According to HSE, a carbon substitutional on nitrogen (site 2 of 2) in hexagonal Sc4ZnN3 (space group P63/mmc) (x_C = 5.56%) has a DOS near E_F (about ±0.4 eV) of 0.288 states/eV per atom.
According to GGA-PBEsol, a niobium substitutional on titanium in rhombohedral ordered Hf0.75Ti0.25Al2 (space group R3m) (1/4 substitution) has a DOS near E_F (about ±0.4 eV) of 0.431 states/eV per atom.
According to HSE, a neutral C interstitial in CaRhN (space group P42/mmc) (24-atom cell) has a DOS near E_F (about ±0.4 eV) of 0.303 states/eV per atom.
At the GGA-PBEsol level, Bi substituting for Si in Ti2SiN (space group P63/mmc) (1 in 8) shows a DOS near E_F (about ±0.4 eV) of 0.510 states/eV per atom.
According to r²SCAN, orthorhombic Sc6Zn2Cd3Si (space group Amm2) has a DOS near E_F (about ±0.4 eV) of 0.696 states/eV per atom and a mixing enthalpy with respect to Cmmm Sc6Zn5Si and Cmmm Sc6Cd5Si of 19.45 meV/atom.
At the GGA-PBEsol level, an indium substitutional on gold (12-fold site) in tetragonal Au5SiSb (space group P4/mmm) (1/20 substitution) shows a DOS near E_F (about ±0.4 eV) of 0.269 states/eV per atom.
As measured, Ni3Fe (Pm-3m) has an ordered moment of 2.99 μB (Cu3Au type, for Fe, ordered state). At the HSE level, L12 Ni3Fe (space group Pm-3m) shows a DOS near E_F (about ±0.4 eV) of 0.256 states/eV per atom, a spin polarization near E_F of -18.08 % and a maximum site-projected spin moment of 3.526 μ_B.
At the LDA level, tetragonal ZnInGa (space group P4/nmm) shows a DOS near E_F (about ±0.4 eV) of 0.401 states/eV per atom.
According to r²SCAN, a lead substitutional on indium in tetragonal Ca2Zn2In (space group P4/mbm) (1/6 substitution) has a DOS near E_F (about ±0.4 eV) of 0.544 states/eV per atom.
According to HSE, tetragonal Ni3AgAl4 (space group P4/mmm) has a DOS near E_F (about ±0.4 eV) of 0.256 states/eV per atom.
According to r²SCAN, a copper substitutional on rhodium in tetragonal Rh2Pd (space group I4/mmm) (1/18 substitution) has a DOS near E_F (about ±0.4 eV) of 1.541 states/eV per atom.
At the LDA level, a mercury substitutional on gallium in trigonal Mg3Ru3Ga2B (space group P31m) (1/6 substitution) shows a DOS near E_F (about ±0.4 eV) of 0.614 states/eV per atom.
At the HSE06+D3(BJ) level, trigonal TiPtSe3Te (space group P3m1) shows a DOS near E_F (about ±0.4 eV) of 0.262 states/eV per atom.
At the GGA-PBEsol level, orthorhombic NbPt2Al5 (space group Fmmm) shows a DOS near E_F (about ±0.4 eV) of 0.442 states/eV per atom.
At the SCAN+rVV10 level, a strontium substitutional on rubidium in cubic Rb2AcOsO6 (space group Fm-3m) (1/8 substitution) shows a DOS near E_F (about ±0.4 eV) of 0.536 states/eV per atom.
At the WC level, a mercury substitutional on gold (next to 2 Au, 3 In and 4 Sb) in orthorhombic Au4In3Sb (space group Pmm2) (1/16 substitution) shows a DOS near E_F (about ±0.4 eV) of 0.343 states/eV per atom.
According to r²SCAN, W substituting for Nb (6-fold site) in Nb2V2C3 (space group R3m) (1 in 8) has a DOS near E_F (about ±0.4 eV) of 0.517 states/eV per atom.
At the GGA-PBEsol level, neutral antisite zirconium on the hafnium sublattice in monoclinic Y2HfZrN4 (space group P2/m) (periodic cell with 32 atoms) shows a DOS near E_F (about ±0.4 eV) of 0.225 states/eV per atom.
At the r2SCAN+D3(BJ) level, Si substituting for C in Nb2CSSe (space group P3m1) (1 in 7) shows a DOS near E_F (about ±0.4 eV) of 0.286 states/eV per atom.
At the rVV10 level, Sc3GeN2 (space group P63/mmc) shows a DOS near E_F (about ±0.4 eV) of 0.233 states/eV per atom.
According to rVV10, a zinc substitutional on manganese in Heusler Co2MnGa (space group Fm-3m) (1/8 substitution) has a DOS near E_F (about ±0.4 eV) of 0.771 states/eV per atom, a spin polarization near E_F of 41.67 % and a maximum site-projected spin moment of 2.646 μ_B.
At the GGA-PBEsol level, the neutral iridium self-interstitial in trigonal Sc3Ir2Ga3 (space group P31m) (periodic cell with 24 atoms) shows a DOS near E_F (about ±0.4 eV) of 0.628 states/eV per atom.
According to GGA-PBEsol, a molybdenum substitutional on chromium (8-fold site) in hexagonal Cr5Ge3C (space group P63/mcm) (1/20 substitution) has a DOS near E_F (about ±0.4 eV) of 0.951 states/eV per atom, a spin polarization near E_F of 0.31 %, a total spin magnetic moment of the cell of 12.41 μ_B and a maximum site-projected spin moment of 0.715 μ_B.
At the HISS level, a lanthanum substitutional on strontium in rhombohedral Ba3SrPt (space group R-3m) (1/7 substitution) shows a DOS near E_F (about ±0.4 eV) of 0.669 states/eV per atom.
At the GGA-PBEsol level, Cu substituting for Al (site 3 of 3) in TiAl2 (space group Cmmm) (1 in 24) shows a DOS near E_F (about ±0.4 eV) of 0.515 states/eV per atom.
According to LDA, a gallium substitutional on silicon (site 4 of 6) in monoclinic Si2CGe (space group Cm) (x_Ga = 8.33%) has a DOS near E_F (about ±0.4 eV) of 0.130 states/eV per atom.
At the r²SCAN level, tetragonal TiMoAl4 (space group I-4m2) shows a DOS near E_F (about ±0.4 eV) of 0.577 states/eV per atom.
According to HSE, Cu substituting for Ti in TiPd2 (space group I4/mmm) (1 in 9) has a DOS near E_F (about ±0.4 eV) of 0.441 states/eV per atom.
At the GGA-PBEsol level, a neutral titanium vacancy defect (site 3 of 3) in orthorhombic Ti3Pd4Al (space group Pmma) (periodic cell with 32 atoms) shows a DOS near E_F (about ±0.4 eV) of 0.946 states/eV per atom, a spin polarization near E_F of 6.57 %, a total spin magnetic moment of the cell of 4.206 μ_B and a maximum site-projected spin moment of 0.495 μ_B.
According to BEEF-vdW, a palladium substitutional on cobalt in hexagonal WMoIr3Co3 (space group P-6m2) (1/9 substitution) has a DOS near E_F (about ±0.4 eV) of 0.754 states/eV per atom, a spin polarization near E_F of -1.74 %, a total spin magnetic moment of the cell of 6.923 μ_B and a maximum site-projected spin moment of 1.014 μ_B.
At the r2SCAN-L level, orthorhombic Ru2NiPtAl4 (space group Cmmm) shows a DOS near E_F (about ±0.4 eV) of 0.239 states/eV per atom.
At the LDA level, a neutral tin vacancy defect in tetragonal InGa2Sn (space group P4/nmm) (periodic cell with 32 atoms) (remark: doubtful) shows a DOS near E_F (about ±0.4 eV) of 0.508 states/eV per atom.